Computed values

At the LAK level, Hf$_3$GeO$_8$ in #10 (at 3 gigapascals) shows a volume of 12 Å³/atom.
At the DFT (r2SCAN) level, Ta$_4$BC in #97 (+2.25% shear, axes [001] and [100]) shows an average DOS within approximately ±0.2 eV of the Fermi level of 0.447 states/eV per atom, a ΔE vs. the undeformed cell of 3.347 meV per atom and a shearing stress (τ) of 3.674 GPa.